{"compound": "Co2Ni7PtPd2", "space_group": "I4mm", "method": "HSE06", "remark": "doubtful: it includes the strain energy of another functional's geometry", "formation energy [eV per atom]": -0.15}
{"compound": "rhombohedral Hg2Zn5S6Te", "space_group": "R3m", "system": "Br_S (site 2 of 6), substituted fraction x = 1/18", "method": "PBEsol", "substitution energy [eV]": 0.42}
{"compound": "tetragonal MgSc2Fe", "space_group": "P4/mmm", "method": "r2SCAN+SOC", "density of states within about 0.2 eV of the Fermi energy [states/eV per atom]": 0.333}
{"compound": "monoclinic AcHO2(1 0 0) slab", "space_group": "P21/m", "system": "17.3 Å thick film", "method": "HSE06", "slab thickness between the outermost nuclei [Å]": 17.16, "shortest interatomic distance d_min [Å]": 0.959}
{"compound": "monoclinic Ti5TaN6(0 1 0) slab", "space_group": "C2/m", "system": "13.5 Å thick film", "method": "PBEsol", "density of states within about 0.2 eV of the Fermi energy [states/eV per atom]": 0.425}
{"compound": "hexagonal Zr5AlSb3", "space_group": "P63/mcm", "system": "neutral Sb_Al, 36-atom host supercell, chemical potentials taken from the elemental phases", "method": "r2SCAN+SOC", "remark": "doubtful: it includes the strain energy of another functional's geometry", "E_form [eV]": 0.01}
{"compound": "Ti2GaN", "system": "(11-20) film, about 9 Å thick (on the ordered crystal's own axes), with Fe for the outermost Ti", "method": "r2SCAN", "density of states within about 0.2 eV of the Fermi energy [states/eV per atom]": 0.420, "spin polarisation of the electronic states near the Fermi level [%]": -5.07, "maximum spin magnetic moment on a single atom [Bohr magnetons]": 2.382}
{"compound": "In3SnBi", "space_group": "C2/m", "method": "PBEsol", "remark": "without LO-TO splitting", "highest optical phonon frequency at Γ [1/cm]": 107}
{"compound": "orthorhombic Ti2ZnO(1 1 0) slab", "space_group": "Cmcm", "system": "8.7 Å thick film", "method": "r2SCAN", "E_vac − E_F [eV]": 3.13}
{"compound": "trigonal ScPd2AgGa2", "space_group": "P-3m1", "system": "neutral Pd_Ga, 36-atom host supercell, chemical potentials taken from the elemental phases", "method": "PBEsol", "E_form [eV]": 0.29}
{"compound": "Ti2InN MAX phase(10-10) slab", "system": "10.6 Å thick film", "method": "LDA", "remark": "doubtful: it includes the strain energy of another functional's geometry", "γ_surf [J/m²]": 2.55}
{"compound": "tetragonal ordered KNaSe0.5Te0.5", "space_group": "P4mm", "method": "PBEsol", "polycrystalline shear modulus in the Voigt-Reuss-Hill approximation [GPa]": 11.07, "Young's modulus E in the Hill approximation [GPa]": 28.06, "elastic stiffness c11 [GPa]": 37.47, "elastic stiffness c12 [GPa]": 6.50, "elastic stiffness c13 [GPa]": 14.83, "elastic stiffness c33 [GPa]": 33.93}
{"compound": "trigonal Ni6PtGe4", "space_group": "P3m1", "system": "In_Ge (site 1 of 4), substituted fraction x = 1/12", "method": "r2SCAN", "substitution energy [eV]": -0.08}
{"compound": "hexagonal BaHfAs2", "space_group": "P63/mmc", "method": "PBEsol", "lowest optical phonon frequency at Γ (imaginary shown as negative) [1/cm]": 49.89}
{"compound": "Fe3Sn", "space_group": "Pm-3m", "system": "(111) surface, 6.5 Å film", "method": "PBEsol", "E_vac − E_F [eV]": 4.60}
{"compound": "tetragonal Sr8Ca(0 0 1) slab", "space_group": "I4/mmm", "system": "8.8 Å thick film", "method": "r2SCAN", "density of states within about 0.2 eV of the Fermi energy [states/eV per atom]": 1.227}
{"compound": "MgY6Ru5", "space_group": "Immm", "system": "(001) surface, 7.2 Å film", "method": "HSE06", "calculated E_gap [eV]": 0.00}
{"compound": "rhombohedral VTi3C3N(11-20) slab", "space_group": "R3m", "system": "4.5 Å thick film", "method": "MS-B86bl", "remark": "doubtful: it includes the strain energy of another functional's geometry", "γ_surf [J/m²]": 3.46}
{"compound": "monoclinic Cu2ZrS3", "space_group": "Cm", "method": "r2SCAN", "volume [Å^3/atom]": 17.7}
{"compound": "cubic ScNi2In", "space_group": "Fm-3m", "system": "Lu_Sc, substituted fraction x = 1/8", "method": "r2SCAN", "density of states within about 0.4 eV of the Fermi energy [states/eV per atom]": 0.651}
{"compound": "tetragonal Na2HgSnSe4", "space_group": "I-4", "system": "Ag_Hg, substituted fraction x = 1/4", "method": "r2SCAN", "lattice parameter along the a axis [Å]": 6.995, "length of lattice vector c [Å]": 9.636, "average distance from the dopant site to its 4 nearest neighbors [Å]": 2.567, "change in average atomic volume [%]": -4.527}
{"compound": "rhombohedral ordered ZnSi0.25Ge0.75O3", "space_group": "R3", "method": "rigid-ion Morse (force field)", "volume [Å^3/atom]": 9.3}
{"compound": "tetragonal CaSi3", "space_group": "I4/mmm", "system": "Al_Si (site 2 of 2), substituted fraction x = 1/48", "method": "r2SCAN+D3(BJ)-ATM", "substitution energy [eV]": 0.01}
{"compound": "CrPt9Ga2", "space_group": "P4/mmm", "method": "r2SCAN", "lattice parameter along the a axis [Å]": 3.911, "length of lattice vector c [Å]": 11.68}
{"compound": "inverse Heusler Mn2CoSb", "system": "neutral Mn_Sb, supercell size: 32 atoms", "method": "r2SCAN", "remark": "doubtful: the cell may not be fully relaxed", "mean outward relaxation of the nearest neighbours around the defect [Å]": -0.091, "largest displacement of a host atom [Å]": 0.127}
{"compound": "SrInClBr2", "space_group": "P21/m", "system": "(010) surface, 7.1 Å film", "method": "TASK", "ionisation energy [eV]": 6.00}
{"compound": "tetragonal Sr3Al2O6(1 0 1) slab", "space_group": "I4/mmm", "system": "7.4 Å thick film", "measured": "bulk Sr3Al2O6 (Pa-3): band gap 6.3 eV", "method": "HSE06", "calculated direct band gap [eV]": 4.417}
{"compound": "monoclinic AgCdInSe3", "space_group": "Cm", "method": "MACE-MPA-0+D3(BJ) (machine-learned potential)", "volume [Å^3/atom]": 28.2}
{"compound": "orthorhombic YLuLa6O2", "space_group": "Pmma", "method": "MACE-MPA-0 (machine-learned potential)", "formation energy [eV per atom]": -1.20}
{"compound": "rhombohedral SrIrZnSn", "space_group": "R3m", "system": "Pb_Sn, substituted fraction x = 1/8", "method": "r2SCAN+rVV10", "substitution energy [eV]": 0.59}
{"compound": "hexagonal Hf6NiGa2", "space_group": "P-62m", "system": "Zr_Hf (14-fold site), dopant: Zr, 8.33%", "method": "PBEsol", "remark": "doubtful: the cells may differ in a second way, such as a distortion that only some of them made, so their differences needn't come from the stated change", "density of states within about 0.4 eV of the Fermi energy [states/eV per atom]": 0.928}
{"compound": "monoclinic LaZrTe3(0 0 1) slab", "space_group": "C2/m", "system": "9.4 Å thick film", "method": "r2SCAN", "avg. NN distance r_NN [Å]": 2.958, "slab thickness between the outermost nuclei [Å]": 7.731, "shortest interatomic distance d_min [Å]": 2.838}